First-principles data

According to ωB97M-V//ωB97X-D3(BJ), the reaction NbBr5(g) + SiHCl3(g) → Nb(SiCl3)Br4(g) + HBr(g) (remark: not checked against measurements; an atom bridges the metal and another atom in the product) has a ΔH_rxn at 298 K of 85.8 kJ/mol, a Gibbs free energy of the products relative to the reactants at 100 °C and 1 bar of 93.5 kJ/mol, a Gibbs free energy of the products relative to the reactants at 200 °C and 1 bar of 96.3 kJ/mol, a Gibbs free energy of the products relative to the reactants at 300 °C and 1 bar of 99.0 kJ/mol and a Gibbs free energy of the products relative to the reactants at 400 °C and 1 bar of 101.7 kJ/mol.